Computed values

At the GGA-PBEsol level, Ag₂CuAu₉ (space group Cmmm) shows a ρ of 17.21 g/cm3, a mean NN distance of 2.812 angstrom, a lattice parameter a of 3.989 angstrom, a lattice parameter b of 12.16 angstrom, a c lattice constant of 8.164 angstrom and an average distance from Cu to its 12 nearest neighbors of 2.812 angstrom.
At the GGA-PBEsol level, InSnAuSe₃ (space group Cmcm) (remark: without LO-TO splitting) shows an ω_max(Γ) of 223 1/cm.
According to r2SCAN meta-GGA, ordered Ag₂Si₀.₅Ge₀.₅Te₃ (space group Cm) has a heat of formation of -0.10 eV/atom.
At the HSE06 hybrid DFT level, the (100) surface plane of Y₅SiSe₅ (space group C2/m) (18.2 Å thick layer) shows a computed bandgap of 0.00 eV.
According to GGA-PBEsol, the (0001) surface plane of gold (space group R3̄m) (4.8 Å thick layer) has a specific surface energy of 0.96 J/m². Experimentally, Au (Fm-3m) has a mean surface energy of 1.35 J/m².
According to GGA-PBEsol, HfAg₂BaSe₄ (space group I222) has a heat of formation of -0.98 eV/atom.
At the MS-PBEl level, Pt12SiGe3 (space group Cm) (remark: doubtful: it includes the strain energy of another functional's geometry) shows a mixing energy relative to Pt₃Si and Pt₃Ge in the C2/m structure of 2.881 meV/atom.
At the GGA-PBEsol level, the (111) surface plane of NbRb₂Cl₆ (space group Fm3̄m) (17.2 Å thick layer) shows a mean density of states in a window of roughly ±0.2 eV centred on E_F of 1.123 states/eV per atom.